compound	symmetry	case	functional	result
Sr2Cu2Zn	Immm	-	r²SCAN	ΔSC 0.025 meV; λL 57 nm; coherence length 3500 nm; electronic heat capacity coefficient renormalised by electron-phonon coupling 8.2 mJ/(K² mol of formula units); total DOS at the Fermi level (both spins) 0.49 per eV per atom; ħω_p 4.1 eV
Mg2In2Se5	P-3m1, No. 164	300 K	r2SCAN+rVV10	phononic part of the thermal conductivity for heat flow along the crystallographic a axis 4.9 W/(m K); phonon thermal conductivity along b 4.9 W/(m K); lattice thermal conductivity κl in the c direction 0.94 W/(m K)